Calculated properties

| formula | symmetry | method | remark | adsorption energy of HCOO by r2SCAN [eV] |
|---|---|---|---|---|
| Sn$_{7}$Au$_{12}$Rb$_{2}$ | No. 147 | r²SCAN | −1.42 eV on another face | -1.77 |